Calculated properties

DFT (PBE) gives the neutral point defect V_Hf (site 2 of 2) in SnGeHf2O8 in Cmm2 (24-site supercell) an average outward breathing displacement of the defect's nearest neighbours of 0.118 Å and a displacement d_max of the most displaced host atom of 0.163 Å.
DFT (PBEsol) predicts that the neutral point defect V_W (next to 5 Mo and 3 W) in ordered W0.375Mo0.625 in C2/m (32-site supercell) has an average outward breathing displacement of the defect's nearest neighbours of -0.017 Å and a displacement d_max of the most displaced host atom of 0.036 Å.